monoclinic HfO2 (space group P21/c), Mg on Hf's site next to Ta on Hf's site, in its lowest form at each charge / hybrid DFT (HSE06) (remark: not checked against measurements) / relaxation volume at charge -1, Fermi level at the top of the valence band -3.5 Å³ / relaxation volume for q = -1, E$_F$ at the CBM -3.6 Å³ / sensitivity of the defect formation energy to biaxial tensile strain in the (001) plane, charge state -1, electron chemical potential at the VBM 48 meV/% / formation energy change per unit tensile strain under [100] uniaxial stress, q = -1, E$_F$ at the valence band maximum -19 meV/%
4H-carborundum, N–Al complex (N$_\text{C}$–Al$_\text{Si}$), minimum-energy configuration at every charge state / DFT (r2SCAN) (remark: not checked against measurements) / Ω$_{rel}$ at q = 0 0.5 Å³ / slope of the defect formation energy versus biaxial strain in the (001) plane (tensile positive) for charge state 0 -22 meV/% / dE_f/dε for uniaxial stress ∥ [100] (ε > 0 in tension, q = 0, min. over orientations) -11 meV/% / highest slope of formation energy vs. tensile strain among defect orientations, uniaxial stress along [100], charge 0 -6 meV/%
sapphire (aluminum(III) oxide), Mg–La complex (Mg$_\text{Al}$–La$_\text{Al}$), minimum-energy configuration at every charge state / DD-r2SCAN (remark: not checked against measurements) / Ω$_{rel}$ at q = 0 21.3 Å³
HfZrO4 (space group Pc), Al on Hf's site next to Ta on Hf's site, an ordered alloy, in its lowest form at each charge / hybrid DFT (HSE06) (remark: not checked against measurements) / Ω$_{rel}$ at q = 0 -6.2 Å³ / slope of the defect formation energy versus biaxial strain in the (001) plane (tensile positive) for charge state 0 94 meV/% / slope of defect formation energy vs. axial tensile strain, uniaxial stress in the [100] direction, q = 0 -17 meV/%
diamond cubic elemental silicon (space group #227), B–Au complex (B$_\text{Si}$–Au$_\text{Si}$), minimum-energy configuration at every charge state / DD-r2SCAN (remark: the spin is unsure) / Ω$_{rel}$ at q = 0 -15.5 Å³ / min. slope of formation energy vs. (001) biaxial tensile strain across orientational variants of the defect, charge 0 44 meV/% / upper bound over defect orientations of the formation energy change per unit tensile biaxial strain in the (001) plane, defect charge 0 277 meV/% / dE_f/dε for uniaxial stress ∥ [110] (ε > 0 in tension, q = 0, min. over orientations) -10 meV/% / highest slope of formation energy vs. tensile strain among defect orientations, uniaxial stress along [110], charge 0 139 meV/%
wurtzite aluminium nitride, Hf–Hf complex (Hf$_\text{Al}$–Hf$_\text{Al}$), minimum-energy configuration at every charge state / DFT (r2SCAN) (remark: not checked against measurements) / relaxation volume at charge -1, Fermi level at the top of the valence band 20.3 Å³ / relaxation volume for q = -1, E$_F$ at the CBM 13.6 Å³ / sensitivity of the defect formation energy to biaxial tensile strain in the (001) plane, charge state -1, electron chemical potential at the VBM -588 meV/% / rate of change of the formation energy with uniaxial-stress tensile strain along [100], q = -1, Fermi energy at the valence band edge, lowest value over orientations -218 meV/% / max. dE_f/dε over orientations (uniaxial stress ∥ [100], tensile ε > 0, q = -1, E$_F$ = E$_{VBM}$) -193 meV/%
rhombohedral lanthanum aluminium oxide (space group #167), Ca interstitial (Ca$_\text{i}$), at the energy minimum of the migration path / hybrid DFT (HSE06) (remark: rough, as the host's stress is far from linear; a rival form or path lies close; not checked against measurements) / relaxation volume at charge +2, Fermi level at the top of the valence band 25.2 Å³ / relaxation volume for q = +2, E$_F$ at the CBM 22.2 Å³
ZB gallium monoarsenide, Li–Be complex (Li$_\text{i}$–Be$_\text{Ga}$), minimum-energy configuration at every charge state / DD-r2SCAN / Ω$_{rel}$ at q = 0 -5.3 Å³ / slope of the defect formation energy versus biaxial strain in the (001) plane (tensile positive) for charge state 0 28 meV/% / dE_f/dε for uniaxial stress ∥ [110] (ε > 0 in tension, q = 0, min. over orientations) 11 meV/% / highest slope of formation energy vs. tensile strain among defect orientations, uniaxial stress along [110], charge 0 17 meV/%
rutile tin(IV) oxide (space group #136), Sb–In complex (Sb$_\text{Sn}$–In$_\text{Sn}$), minimum-energy configuration at every charge state / HSEsol (remark: not checked against measurements) / relaxation volume at charge +1, Fermi level at the top of the valence band 2.0 Å³ / relaxation volume for q = +1, E$_F$ at the CBM 10.6 Å³
hexagonal lanthanum sesquioxide (space group #164), Si–Si complex (Si$_\text{La}$–Si$_\text{La}$), minimum-energy configuration at every charge state / DFT (r2SCAN) (remark: not checked against measurements) / Ω$_{rel}$ at q = 0 -7.5 Å³ / slope of the defect formation energy versus biaxial strain in the (001) plane (tensile positive) for charge state 0 311 meV/% / dE_f/dε for uniaxial stress ∥ [100] (ε > 0 in tension, q = 0, min. over orientations) 20 meV/% / highest slope of formation energy vs. tensile strain among defect orientations, uniaxial stress along [100], charge 0 88 meV/%
CuAu-I ordered In$_{0.5}$Ga$_{0.5}$As, substitutional Cr impurity at the Ga site (Cr$_\text{Ga}$), ordered alloy, lowest-energy configuration for each charge state / hybrid DFT (HSE06) (remark: not checked against measurements) / Ω$_{rel}$ at q = 0 0.4 Å³ / slope of the defect formation energy versus biaxial strain in the (001) plane (tensile positive) for charge state 0 -48 meV/% / min. dE_f/dε over orientations (uniaxial stress ∥ [100], tetragonal cell, tensile ε > 0, q = 0) -56 meV/% / max. dE_f/dε over orientations (uniaxial stress ∥ [100], tetragonal cell, tensile ε > 0, q = 0) 8 meV/%
rocksalt magnesium monoxide, Sc–F complex (Sc$_\text{Mg}$–F$_\text{O}$), minimum-energy configuration at every charge state / DFT (r2SCAN) (remark: the spin is unsure; not checked against measurements) / Ω$_{rel}$ at q = 0 13.0 Å³
hcp cobalt metal (space group #194), Pt–vacancy pair (V$_\text{Co}$–Pt$_\text{Co}$), at the energy minimum of the migration path / DFT (PBEsol) (remark: a rival form or path lies close; the same calculation in RPBE missed its lab check) / V$_{rel}$ 2.1 Å³
wurtzite GaN (space group P63mc), Zn on Ga's site next to Zn on Ga's site, in its lowest form at each charge / hybrid DFT (HSE06) (remark: not checked against measurements) / Ω$_{rel}$ at q = 0 3.4 Å³ / slope of the defect formation energy versus biaxial strain in the (001) plane (tensile positive) for charge state 0 3 meV/% / dE_f/dε for uniaxial stress ∥ [100] (ε > 0 in tension, q = 0, min. over orientations) -2 meV/% / highest slope of formation energy vs. tensile strain among defect orientations, uniaxial stress along [100], charge 0 6 meV/%
zircon-type hafnium(IV) silicate, P–P complex (P$_\text{Si}$–P$_\text{Si}$), minimum-energy configuration at every charge state / DD-r2SCAN (remark: the pair may not be bound; not checked against measurements) / relaxation volume at charge -2, Fermi level at the top of the valence band 8.1 Å³ / relaxation volume for q = -2, E$_F$ at the CBM 0.3 Å³ / sensitivity of the defect formation energy to biaxial tensile strain in the (001) plane, charge state -2, electron chemical potential at the VBM -142 meV/% / rate of change of the formation energy with uniaxial-stress tensile strain along [100], q = -2, Fermi energy at the valence band edge, lowest value over orientations -77 meV/% / max. dE_f/dε over orientations (uniaxial stress ∥ [100], tensile ε > 0, q = -2, E$_F$ = E$_{VBM}$) -58 meV/%
α-calcium difluoride, Cr interstitial (Cr$_\text{i}$), at the energy minimum of the migration path / DFT (PBEsol) (remark: not checked against measurements) / relaxation volume at charge +3, Fermi level at the top of the valence band 34.8 Å³ / relaxation volume for q = +3, E$_F$ at the CBM 67.3 Å³
trinickel silicide (Ni$_3$Si) (space group #221), S$_\text{i}$ diffusion, highest-energy transition state of 3D migration, S neighboring 6 Ni, host Ni off-site / DFT (r2SCAN) (remark: rough, from a coarse k-mesh) / V$_{rel}$ 23.4 Å³
cubic yttrium sesquioxide (space group #206), substitutional Fe impurity at the Y site (Fe$_\text{Y}$), minimum-energy configuration at every charge state / DFT (r2SCAN) (remark: not checked against measurements) / relaxation volume at charge +1, Fermi level at the top of the valence band -14.6 Å³ / relaxation volume for q = +1, E$_F$ at the CBM -10.2 Å³
hafnium diboride (HfB$_2$) (space group #191), one H atom captured by the B monovacancy, H in 1-fold B coordination / DFT (r2SCAN) (remark: rough, from a coarse k-mesh) / V$_{rel}$ 1.1 Å³
α-germanium, O–S complex (O$_\text{i}$–S$_\text{Ge}$), minimum-energy configuration at every charge state / DFT (r2SCAN) / relaxation volume at charge +1, Fermi level at the top of the valence band 18.7 Å³ / relaxation volume for q = +1, E$_F$ at the CBM 26.1 Å³ / lower bound over defect orientations of the formation energy change per unit tensile biaxial strain in the (001) plane, charge +1, Fermi level at VBM -120 meV/% / maximum dE_f/dε over defect orientations for biaxial tensile strain in the (001) plane, q = +1, E$_F$ at the VBM -104 meV/% / rate of change of the formation energy with uniaxial-stress tensile strain along [110], q = +1, Fermi energy at the valence band edge, lowest value over orientations -127 meV/% / max. dE_f/dε over orientations (uniaxial stress ∥ [110], tensile ε > 0, q = +1, E$_F$ = E$_{VBM}$) 9 meV/%
tungsten monocarbide (WC) (space group #187), one N atom captured by the W monovacancy, 5 W and 1 C around the N atom, C of the host moved out of lattice position / DFT (r2SCAN) (remark: rough, from a coarse k-mesh) / V$_{rel}$ -1.2 Å³
monoclinic gallium sesquioxide, Hf–Ca complex (Hf$_\text{Ga}$–Ca$_\text{Ga}$), minimum-energy configuration at every charge state / DFT (r2SCAN) (remark: not checked against measurements) / Ω$_{rel}$ at q = 0 20.2 Å³ / slope of the defect formation energy versus biaxial strain in the (001) plane (tensile positive) for charge state 0 -334 meV/% / slope of defect formation energy vs. axial tensile strain, uniaxial stress in the [100] direction, q = 0 -70 meV/%
Al$_3$Li (space group #221), vacancy–O complex (V$_\text{Al}$–O$_\text{i}$) / DFT (r2SCAN) / relaxation volume in a 216-site supercell -0.6 Å³ / shortest defect–Al distance 1.90 Å / separation between the O defect and the vacancy center 2.18 Å / Bader charge on the O point-defect atom -1.92 e
monoclinic zirconium(IV) oxide, Hf interstitial (Hf$_\text{i}$), at the energy minimum of the migration path / hybrid DFT (HSE06) (remark: a rival form or path lies close; not checked against measurements) / relaxation volume at charge +2, Fermi level at the top of the valence band 15.7 Å³ / relaxation volume for q = +2, E$_F$ at the CBM 14.5 Å³